Simulation summary

atomic oxygen adsorbed on molybdenum (321) with CO preadsorbed at 9.0 per nm² (A = 1.11 nm²) was studied in rev-vdW-DF2 (remark: the layer rearranges into a higher form than its reference, and a lower one may exist; the layer has a lower arrangement that the search missed; the search may have missed a lower arrangement of the layer), where its net adsorbate charge (Bader partitioning of the electron density) equals -1.02 e, its work function change upon adsorption, ΔΦ equals -0.04 eV and its highest-frequency harmonic mode of the adsorbate equals 529 cm⁻¹.